[r²SCAN] TiNb11 [Cmmm]: titanium 3d density of states at the Fermi energy per eV per titanium atom = 1.96, niobium 4d density of states at the Fermi energy per eV per niobium atom = 1.23
[r²SCAN] Y₂AgGe [No. 11]: yttrium 4d density of states at the Fermi energy per eV per yttrium atom = 0.85, silver 4d density of states at the Fermi energy per eV per silver atom = 0.056, germanium 4s density of states at the Fermi energy per eV per germanium atom = 0.013, germanium 4p density of states at the Fermi energy per eV per germanium atom = 0.12
[r²SCAN] Li₂CrUSe₄ [No. 10]: chromium 3d density of states at the Fermi energy per eV per chromium atom = 0.42, uranium 6d density of states at the Fermi energy per eV per uranium atom = 0.080, uranium 5f density of states at the Fermi energy per eV per uranium atom = 1.10, selenium 4p density of states at the Fermi energy per eV per selenium atom = 0.087
[r²SCAN] YMnZn₁₁ [No. 12]: yttrium 4d density of states at the Fermi energy per eV per yttrium atom = 0.52, manganese 3d density of states at the Fermi energy per eV per manganese atom = 0.50, zinc 3d density of states at the Fermi energy per eV per zinc atom = 0.006
[r²SCAN] URh₂Si₂ [No. 139]: uranium 6d density of states at the Fermi energy per eV per uranium atom = 0.47, uranium 5f density of states at the Fermi energy per eV per uranium atom = 0.87, rhodium 4d density of states at the Fermi energy per eV per rhodium atom = 0.51, silicon 3p density of states at the Fermi energy per eV per silicon atom = 0.18
[r²SCAN] Ba₂Pd₃PtIn₄ [No. 115]: barium 5d density of states at the Fermi energy per eV per barium atom = 0.54, palladium 4d density of states at the Fermi energy per eV per palladium atom = 0.20, platinum 5d density of states at the Fermi energy per eV per platinum atom = 0.30, indium 5s density of states at the Fermi energy per eV per indium atom = 0.071, indium 5p density of states at the Fermi energy per eV per indium atom = 0.65
[r²SCAN] BaAgIn₃ [No. 63]: barium 5d density of states at the Fermi energy per eV per barium atom = 0.52, silver 4d density of states at the Fermi energy per eV per silver atom = 0.052, indium 5s density of states at the Fermi energy per eV per indium atom = 0.060, indium 5p density of states at the Fermi energy per eV per indium atom = 0.41
[r²SCAN+U] Sr₇CaCo₃Fe₅O₂₄ [No. 8]: strontium 4d density of states at the Fermi energy per eV per strontium atom = 0.002, calcium 3d density of states at the Fermi energy per eV per calcium atom = 0.002, cobalt 3d density of states at the Fermi energy per eV per cobalt atom = 0.13, iron 3d density of states at the Fermi energy per eV per iron atom = 0.10, oxygen 2p density of states at the Fermi energy per eV per oxygen atom = 0.14
[r²SCAN] La₂CuGa₃ [No. 187]: lanthanum 5d density of states at the Fermi energy per eV per lanthanum atom = 1.11, lanthanum 4f density of states at the Fermi energy per eV per lanthanum atom = 0.11, copper 3d density of states at the Fermi energy per eV per copper atom = 0.18, gallium 4s density of states at the Fermi energy per eV per gallium atom = 0.015, gallium 4p density of states at the Fermi energy per eV per gallium atom = 0.51
[r²SCAN] La₄N₂BrCl [No. 187]: lanthanum 5d density of states at the Fermi energy per eV per lanthanum atom = 0.32, lanthanum 4f density of states at the Fermi energy per eV per lanthanum atom = 0.058, nitrogen 2p density of states at the Fermi energy per eV per nitrogen atom = 0.024, bromine 4p density of states at the Fermi energy per eV per bromine atom = 0.005, chlorine 3p density of states at the Fermi energy per eV per chlorine atom = 0.010
[r²SCAN+rVV10] SnGeTe₃ [No. 162]: tin 5s density of states at the Fermi energy per eV per tin atom = 0.46, tin 5p density of states at the Fermi energy per eV per tin atom = 0.067, germanium 4s density of states at the Fermi energy per eV per germanium atom = 0.008, germanium 4p density of states at the Fermi energy per eV per germanium atom = 0.039, tellurium 5s density of states at the Fermi energy per eV per tellurium atom = 0.007, tellurium 5p density of states at the Fermi energy per eV per tellurium atom = 0.50
[r²SCAN] Hf₃SnC₂ [No. 194]: hafnium 5d density of states at the Fermi energy per eV per hafnium atom = 0.39, tin 5s density of states at the Fermi energy per eV per tin atom = 0.020, tin 5p density of states at the Fermi energy per eV per tin atom = 0.17, carbon 2p density of states at the Fermi energy per eV per carbon atom = 0.057